First-principles data

Al_Ga-F complex near the a-HfO₂/a-InGaZnO₄ interface, 1.0 Å into the a-InGaZnO₄ from interface 1 | HSE06 (remark: one site in one model; not checked against measurements) | binding energy relative to interstitial F 5.0 Å into amorphous InGaZnO₄, bound positive, Fermi level at the amorphous InGaZnO₄ conduction band edge -0.37 eV